DFT results

When CdY2Ge2 (P4/mbm) is calculated with r2SCAN meta-GGA, the product of resistivity and electron mean free path along the least favourable axis is 40.2 ×10⁻¹⁶ Ω m².